First-principles data

| compound | symmetry | method | remark | mixing energy relative to RuAl and RuTi in the Pm-3m structure [meV/atom] |
|---|---|---|---|---|
| trigonal intermetallic Ru3TiAl2 | P-3m1, trigonal | MS2 | doubtful: it includes the strain energy of another functional's geometry | -53.83 |